Simulation summary

Calculations on Rh$_{2}$Y$_{6}$C in No. 14 with r2SCAN yield an ω$_{p}$ of 1.68 eV, a Fermi-surface rms average of v$_{F}$ of 2.07 ×10⁵ m/s, a product of resistivity and mean free path of 38.4 ×10⁻¹⁶ Ω m², a lowest Drude plasma frequency of 1.51 eV, a largest principal value of ω$_{p}$ of 1.79 eV and a ρλ product along the best axis of 34.2 ×10⁻¹⁶ Ω m².
With r2SCAN, we obtain for Fe$_{4}$WSc in No. 216 an absorptive part of the interband relative permittivity at 0.5 eV of 46, an absorptive part of the interband relative permittivity at 0.75 eV of 25, an absorptive part of the interband relative permittivity at 1 eV of 30, an absorptive part of the interband relative permittivity at 1.25 eV of 35, an absorptive part of the interband relative permittivity at 1.5 eV of 44 and an absorptive part of the interband relative permittivity at 2 eV of 35.
With r2SCAN, we obtain for Ga$_{2}$PdRh in No. 123 a V$_{zz}$ at the Ga nucleus of -3.15 ×10²¹ V/m², a η of the EFG at Ga of 0.99, a Ga quadrupolar coupling magnitude of 13.0 MHz and a highest nuclear quadrupole resonance frequency of gallium of 7.50 MHz.
Calculations on Ta2V4C3P3 in C2/c with r2SCAN yield a color coordinate L* of 76, an a* of 1, a b* value of 3 and a metric chroma C*$_{ab}$ of 3.